DFT results

r²SCAN gives Ca₂PdPt₃Ga₄ (space group P-4m2) a width of the photon-energy range with hyperbolic dispersion of 0.00 eV and an absorptive part ε_2 of the interband dielectric function averaged from 800 to 2500 nm of 51. r2SCAN+rVV10 gives Ag₃InTiS₄ (space group P-43m) a V_zz at the Ag nucleus of -4.16 ×10²¹ V/m², a quadrupole asymmetry parameter for silver of 0.00, a V_zz at the In nucleus of 0.00 ×10²¹ V/m², a V_zz at the Ti nucleus of 0.00 ×10²¹ V/m², a V_zz at the S nucleus of -2.06 ×10²¹ V/m² and a quadrupole asymmetry parameter for sulfur of 0.00. r²SCAN gives Mg₁₄CuAl (space group P-6m2) an ε_1 at 633 nm of -34 and an imaginary part of the dielectric function at 633 nm of 13. r2SCAN+U predicts that EuWF₆ (space group C2/m) has a V_zz at the W nucleus of -17.2 ×10²¹ V/m² and a quadrupole asymmetry parameter for tungsten of 0.12. r²SCAN predicts that Rh₁₄CuZn (space group P4/mmm) has a width of the photon-energy range with hyperbolic dispersion of 0.00 eV and an absorptive part ε_2 of the interband dielectric function averaged from 800 to 2500 nm of 112. r2SCAN+rVV10 gives C₁₅H₁₅N₅O₂ (space group P-1) a mean Bader charge on carbon atoms of 0.13 e, a mean Bader charge on hydrogen atoms of 0.09 e, a mean Bader charge on oxygen atoms of -0.50 e and a mean Bader charge on nitrogen atoms of -0.44 e. r²SCAN predicts that TaVMo₂ (space group Pmma) has an E_f of -0.14 eV per atom. r²SCAN gives americium oxybromide (AmOBr) (space group P4/nmm) a plasma energy of 0.52 eV, a Fermi-surface rms average of v_F of 0.92 ×10⁵ m/s, a λ × ρ_0 of 183 ×10⁻¹⁶ Ω m², a ħω_p,min of 0.04 eV, a Drude plasma energy (maximum over directions) of 0.63 eV and a ρ × λ (best axis) of 122 ×10⁻¹⁶ Ω m². r2SCAN+rVV10 predicts that C₂₈H₂₄CoN₆O₈ (space group P-1) has a magnetic moment of 0.04 μ_B/atom. r²SCAN gives Mg₇PtGe₂ (space group P3m1) a G-modulus of 35.2 GPa, an elastic modulus (E) of 88.6 GPa, a negative ratio of transverse to axial strain of 0.26, a D_calc of 4.18 g/cc, a hydrostatic bulk modulus of 60.9 GPa and an elastic anisotropy index Aᵁ of 0.53. r2SCAN+rVV10 gives Cu₂MgBr₄ (space group I-42m) a ΔE(VB1–VB2) of 0.00 eV. r2SCAN+rVV10 predicts that C₂₆H₂₄CoN₂O₁₂ (space group P-1) has an electron DOS mass m_de of 5.1 m_0, an effective density of states in the conduction band at 300 K of 2.9e+20 cm⁻³, an E(next same-spin CB) − E(lowest CB) of 0.04 eV, a separation between the spin-up and spin-down conduction band minima of 0.11 eV, a m_dh* of 14 m_0 and an effective density of states for holes at T = 300 K of 1.3e+21 cm⁻³.